Computed values

| crystal | space group | functional | result |
|---|---|---|---|
| MnFeAlS4 | P4122 | r²SCAN | minimum Mn–S interatomic distance 2.34 Å; minimum Al–S interatomic distance 2.41 Å; minimum Fe–S interatomic distance 2.44 Å |
| monoclinic RbHIBr | Pm | r²SCAN+rVV10 | mean Rb Bader volume 29.5 Å3; mean H Bader volume 4.7 Å3; mean I Bader volume 55.2 Å3; mean Br Bader volume 42.1 Å3 |
| RbMgRhF6 | Imma | r²SCAN | mean atomic volume 15.1 Å³ per atom |
| orthorhombic RbNbSe3 | Cmc21 | r²SCAN+rVV10 | abs(CQ) for Nb 53.7 MHz; frequency of the uppermost Nb NQR line 8.92 MHz |
| tetragonal IrSb2O6 | P42/mnm | r²SCAN | Fermi-level DOS including spin-orbit effects 0.18 per eV per atom |
| La8GeSe3S4 | R-3m | r²SCAN+rVV10 | lanthanum 5d density of states at the Fermi energy per eV per lanthanum atom 0.65; lanthanum 4f density of states at the Fermi energy per eV per lanthanum atom 0.15; germanium 4s density of states at the Fermi energy per eV per germanium atom 0.001; germanium 4p density of states at the Fermi energy per eV per germanium atom 0.18; selenium 4p density of states at the Fermi energy per eV per selenium atom 0.062; sulfur 3p density of states at the Fermi energy per eV per sulfur atom 0.049 |
| triclinic Sb8Se9S3 | P-1 | r²SCAN+rVV10 | mean net atomic charge of Sb from Bader analysis 1.08 e; mean net atomic charge of Se from Bader analysis -0.67 e; mean net atomic charge of S from Bader analysis -0.86 e |
| orthorhombic MgIn2Ga4 | Cmmm | r²SCAN | calculated Eg 0.00 eV |